DFT results

At the r²SCAN level, Zn₂HgMg₂Se₅ (space group I4̄m2, No. 119) shows a hole eff. mass (directional harmonic avg.) of 0.419 m_e.